Simulation summary

## CrGe2SeS2 (Immm)
r2SCAN results
mean separation ⟨d⟩ between sulfur and its 6 closest neighbors: 2.669 angstrom

## SnBi2SeS2 (Immm)
PBE results
mean separation ⟨d⟩ between sulfur and its 6 closest neighbors: 2.975 angstrom